Simulation summary

formula & case & functional & remark & result \\
\hline
α-cristobalite SiO2(101) with 4.9 single silanols per nm² & reaction O-AsCl2* + H2O → O-AsCl(OH)* + HCl (co-reactant's ligand exchange; following O-H* + AsCl3 → O-AsCl2* + HCl; the grafted As is bonded to one O of the surface), 1.63 nm² cell & transition-state theory on HSE06-D3(BJ)//r²SCAN+rVV10 with a ωB97M-V cluster correction & r2SCAN+rVV10 missed its lab check on barriers; a higher saddle may lie on the way & log10 of the rate of crossing the barrier in s⁻¹ (from the gas at 1 Torr, per free site, 100 °C) -2.0; log10 of the rate of crossing the barrier in s⁻¹ (from the gas at 1 Torr, per free site, 200 °C) -1.2; log10 of the rate of crossing the barrier in s⁻¹ (from the gas at 1 Torr, per free site, 300 °C) -0.7; log10 of the rate of crossing the barrier in s⁻¹ (from the gas at 1 Torr, per free site, 400 °C) -0.3; log10 of the rate constant of crossing the barrier in s⁻¹ (from the adsorbed state, 100 °C) -0.8; log10 of the rate constant of crossing the barrier in s⁻¹ (from the adsorbed state, 200 °C) 1.9 \\
fluorine-terminated silicon (110) with one Si-F bond per top-layer atom & etch step F2(g) → F (on the site's neighbour Si) + F (on the site's own Si), with the surface's Si-Si parted (the first reaction of F2 near the Si-Si back bond of (*Si)(*SiF)2SiF), 1.25 nm² surface cell & transition-state theory on HSE06-D3(BJ)//r²SCAN+rVV10 with a ωB97M-V cluster correction & r2SCAN+rVV10 missed its lab check on barriers; another bond may react more easily & log10 of the rate of crossing the barrier in s⁻¹ (from the gas at 1 Torr, per free site, 25 °C) -2.3; log10 of the rate of crossing the barrier in s⁻¹ (from the gas at 1 Torr, per free site, 250 °C) 0.2; log10 of the rate of crossing the barrier in s⁻¹ (from the gas at 1 Torr, per free site, 600 °C) 1.7 \\
hydrogen-terminated germanium (111) with one Ge-H bond per top-layer atom & etch step (*Ge)SiH2Cl + H2O(g) → *GeH + SiH2Cl(OH)(g) (H2O breaking the last Si-Ge back bond), 1.25 nm² surface cell & transition-state theory on HSE06-D3(BJ)//r²SCAN+rVV10 & r2SCAN+rVV10 missed its lab check on barriers & log10 of the rate of crossing the barrier in s⁻¹ (from the gas at 1 Torr, per free site, 25 °C) -17.0; log10 of the rate of crossing the barrier in s⁻¹ (from the gas at 1 Torr, per free site, 250 °C) -9.1; log10 of the rate of crossing the barrier in s⁻¹ (from the gas at 1 Torr, per free site, 600 °C) -4.8; log10 of the rate constant of crossing the barrier in s⁻¹ (from the adsorbed state, 25 °C) -10.3 \\